First-principles data

r2SCAN+rVV10 predicts that one Ru atom on free-standing graphene with a single C vacancy whose 3 rim atoms are replaced by N (where it lands, in a periodic sheet of 71 atoms) has a work function (on the atom's side) of 3.33 eV.
r²SCAN gives a substitutional Hg dopant in cubic diamond (carbon) (most stable geometry for each charge state) a relaxation volume (charge -1, Fermi level at the valence band top) of 17.6 Å³, a relaxation volume (charge -1, Fermi level at the conduction band bottom) of 16.8 Å³, a slope of the formation energy with tensile biaxial strain in the (001) plane (charge -1, Fermi level at the valence band top) of -884 meV/%, a slope of the formation energy with tensile strain under uniaxial stress along [110] (charge -1, Fermi level at the valence band top, minimum over orientations) of -482 meV/% and a slope of the formation energy with tensile strain under uniaxial stress along [110] (charge -1, Fermi level at the valence band top, maximum over orientations) of -390 meV/%.
B2GP-PLYP-D3(BJ)//ωB97X-D3(BJ) gives the gas-phase dissociation CuF(dmap) → Cu(dmap) + F (dmap: 1-dimethylamino-2-propoxo) (remark: not checked against measurements) a bond dissociation energy at 0 K of 3.93 eV.
rev-vdW-DF2 gives the band of the Hf-Cl stretch of Cl bonded to Hf (the lower in wavenumber of 2 such; one mode per cell) at the reacting site after the step O-HfCl3* + N2H4 → O-HfCl2(NHNH2)* + HCl (earlier: HfCl4 binds at O-H and loses Cl as HCl) on α-cristobalite SiO2(101) with 4.9 single silanols per nm² (1.6 nm² cell) (remark: the product may have lower forms) a mean length of the stretching bonds of 2.422 Å.
ωB97X-D3(BJ) gives gaseous TaOBr2⁺ (singlet, cation of: dibromooxotantalum) a harmonic wavenumber (mode 1 of 6 in ascending order) of 77 cm-1, a harmonic wavenumber (mode 2 of 6 in ascending order) of 166 cm-1, a harmonic wavenumber (mode 3 of 6 in ascending order) of 220 cm-1, a harmonic wavenumber (mode 4 of 6 in ascending order) of 315 cm-1, a harmonic wavenumber (mode 5 of 6 in ascending order) of 342 cm-1 and a harmonic wavenumber (mode 6 of 6 in ascending order) of 1096 cm-1.
LDA on r2SCAN geometries predicts that the intrinsic stacking fault on (111) in platinum (Pt) (Fm-3m, no. 225) has a fault energy of 335 mJ/m².
PBE0-D4//rev-vdW-DF2 predicts that solid Cu(C15H21N2)2 (C15H21N2 has SMILES CN=C(C=C(C)[N-]CC(C)C)c1ccccc1) (molecular crystal, SG C2/c, 2 f.u./primitive cell) (remark: the same calculation in rev-vdW-DF2 missed its lab check on differences between like compounds) has a static sublimation energy (no vibrations) of 157.1 kJ/mol, a sublimation enthalpy at 298 K of 150.5 kJ/mol and a D4 dispersion part of the static sublimation energy of 190.2 kJ/mol.
r2SCAN+rVV10 gives the reaction O-SiMe3* + ZnEt2 → O-ZnEt* + SiMe3Et (inhibitor's displacement; following O-H* + SiMe3(NMe2) → O-SiMe3* + HNMe2; the grafted Si is bonded to one O of the surface) on hydroxylated α-Al2O3(0001) surface (15.3 bridging OH nm⁻²) (slab model with a 1.37 nm² lateral cell) a Zn-O distance at the transition state (a bond that the reaction forms) of 2.12 Å, a Si-C distance at the transition state (a bond that the reaction forms) of 3.07 Å, a Si-O distance at the transition state (a bond that the reaction breaks) of 2.45 Å, a Zn-C distance at the transition state (a bond that the reaction breaks) of 2.09 Å and a lower bound on the transition state's imaginary frequency of 201 cm-1.
HSE06 ΔSCF on r2SCAN geometries predicts that a substitutional Ge impurity at the Si site paired with a substitutional C impurity at the Si site in beta-silicon nitride (charge 0, atom: Ge with 4 N at 1.82 to 1.85 Å, part of the defect) (remark: such values missed their lab check) has a core-level Ge 2p binding-energy shift (relative to Ge on Si's site at charge 0) of 0.05 eV.
ωB97M-V/SMD//B3LYP-D4 with no outer waters gives the aqueous conversion of [NbF4(OH)(H2O)] (distorted octahedral, singlet) to [NbF4(OH)(H2O)2] (pentagonal bipyramidal, singlet) (water gained or lost referenced to the liquid) (remark: not checked against measurements) a standard Gibbs energy change at 25 °C of 23.0 kJ/mol.
B3LYP-D4/C-PCM with no outer waters predicts that [Ti(C2O4)(OH)2(H2O)2] dissolved in water (distorted octahedral, singlet, ligand bound by 2 carboxyl O; ligand, in any protonation state: oxalate) has a O-H bond length of the most positive H of 0.972 Å, a zero-point energy of 266.5 kJ/mol and a coordination number of Ti of 6.
GGA-PBEsol predicts that antisite disorder in nickel disilicide (NiSi2) (Fm-3m, no. 225) (long-range order parameter S = 0.50, with 1 fully ordered and 0 fully disordered) (remark: a cell changed shape, which a film might not allow; not fully relaxed) has a shortest distance from Ni to the nearest Ni of 2.34 Å, a shortest distance from Ni to the nearest Si of 2.17 Å and a shortest distance from Si to the nearest Si of 2.29 Å.
transition-state theory on HSE06-D3(BJ)//r2SCAN+rVV10 predicts that tricarbonyl(trimethylenemethane)ruthenium adsorbed on a full inhibitor layer of ethanol (bound by EtOH + OH* → C2H5O* + H2O; 5.9 per nm²), less one molecule per cell, on amorphous HfO2 surface with an OH density of 6.7 nm⁻² (1.19 nm² supercell, gas pressure 10 Pa) (remark: not checked against measurements; one patch of a glass that a learned potential made; with estimated vibrations) has a log10 of the equilibrium fractional coverage by the intact molecule, ignoring reactions (250 °C) of -7.9.
PBE0-D3(BJ)/SMD//B3LYP-D4 with no outer waters gives complex formation in water (C4H2O4²⁻ + [In(H2O)6]³⁺ ⇌ [In(C4H3O4)(OH)(H2O)4]⁺ + H2O) (ligand, in any protonation state: maleate) (remark: the same calculation in ωB97M-V/SMD missed its lab check; the method's mean absolute error on like measurements is 8.8 log units) a log10 of the binding constant at 25 °C of 17.4.
HSE predicts that a F interstitial defect paired with a substitutional P impurity at the N site in alpha-gallium nitride (charge 0, spin 1/2, about Cs symmetry, nucleus: N with 4 Ga at 1.93 to 1.98 Å, 3.19 Å from the atom with the most spin) (remark: this charge is never the stable one) has an isotropic ¹⁴N hyperfine coupling a of 14.5 MHz, an axial ¹⁴N hyperfine coupling b (A∥ = a + 2b) of 4.81 MHz, a net spin on the atom (in its Voronoi cell) of 0.091 electrons, a net s spin on the atom (in its PAW sphere) of 0.006 electrons and a net p spin on the atom (in its PAW sphere) of 0.064 electrons.
PBE0-D3(BJ) predicts that the gas-phase reaction TaBr5 + H2 → TaHBr4 + HBr (remark: not checked against measurements) has a reaction enthalpy at 298 K of 103.3 kJ/mol and a reaction entropy at 298 K and 1 bar of 39 J/(mol K).